First-principles data

Ru2DyP2 in I4/mmm by r2SCAN (remark: 4f levels left out) -> calculated Eg 0.00 eV
beta-HfB2O5 by HSE06 -> calculated Eg 6.27 eV